Simulation summary

Calculations on Hf on Al's site next to Ti on Al's site in wurtzite AlN in P63mc (charge 0, spin 1, about C1 symmetry, nucleus: Al with 4 N at 1.82 to 1.90 Å, 3.23 Å from the atom with the most spin) with DFT-HSE06 yield a ²⁷Al nuclear quadrupole coupling constant (NQCC) of 3.05 MHz, an EFG asymmetry parameter η of 0.28, a spin density integrated over the atom's Voronoi cell of 0.013 electrons, a PAW-sphere s spin population of the atom of 0.005 electrons, a site-projected net spin of p character (PAW sphere) of 0.006 electrons and a d-orbital spin population in the atom's PAW sphere of 0.002 electrons. With PBEsol on HSE06 geometries, we obtain for a vacancy of O next to a vacancy of O in theta-Al2O3 in C2/m (charge +1, spin 1/2, on the O site with 3 Al at a mean 1.83 Å and the O site with 3 Al at a mean 1.79 Å, about C1 symmetry, nucleus: Al with 3 O at 1.77 to 1.82 Å, 2.62 Å from the atom with the most spin) (remark: this charge is never the stable one) a ²⁷Al nuclear quadrupole coupling constant (NQCC) of 9.58 MHz and a spin density integrated over the atom's Voronoi cell of 0.085 electrons.